Computed values

r2SCAN+rVV10 gives rhombohedral TlLaTeS (space group R-3m) a zz component of the Te electric-field-gradient tensor in its principal axis system of -3.11 ×10²¹ V/m², a (V_xx − V_yy)/V_zz at the Te site of 0.00, a zz component of the S electric-field-gradient tensor in its principal axis system of -0.39 ×10²¹ V/m², a (V_xx − V_yy)/V_zz at the S site of 0.00, a S quadrupolar coupling magnitude of 0.649 MHz and a position of the highest-frequency peak in the sulfur NQR spectrum of 0.325 MHz.
r2SCAN meta-GGA predicts that tetragonal TbSF (space group P4/nmm) has a zz component of the S electric-field-gradient tensor in its principal axis system of -2.66 ×10²¹ V/m², a (V_xx − V_yy)/V_zz at the S site of 0.00, a S quadrupolar coupling magnitude of 4.47 MHz, a position of the highest-frequency peak in the sulfur NQR spectrum of 2.23 MHz, a zz component of the F electric-field-gradient tensor in its principal axis system of 1.41 ×10²¹ V/m² and a (V_xx − V_yy)/V_zz at the F site of 0.00.
r2SCAN meta-GGA gives orthorhombic V5Rh6Ge (space group Immm) a zz component of the Ge electric-field-gradient tensor in its principal axis system of -1.74 ×10²¹ V/m², a (V_xx − V_yy)/V_zz at the Ge site of 0.80, a Ge quadrupolar coupling magnitude of 8.23 MHz and a position of the highest-frequency peak in the germanium NQR spectrum of 1.30 MHz.
r2SCAN+rVV10 predicts that monoclinic AlC4N2H4Br3 (space group C2/c) has a zz component of the Al electric-field-gradient tensor in its principal axis system of -0.70 ×10²¹ V/m², a (V_xx − V_yy)/V_zz at the Al site of 0.78, an Al quadrupolar coupling magnitude of 2.47 MHz, a position of the highest-frequency peak in the aluminum NQR spectrum of 0.677 MHz, a zz component of the N electric-field-gradient tensor in its principal axis system of -6.65 ×10²¹ V/m² and a (V_xx − V_yy)/V_zz at the N site of 0.43.